PbTi₃O₇ (P2₁/m), -1.5% strain applied along the [010] axis | B1WC | calculated direct gap Eg,dir 3.552 eV
HfGeN₂O (Cc), ε_biax = -1% in the (001) plane | mBJ | calculated direct gap Eg,dir 5.216 eV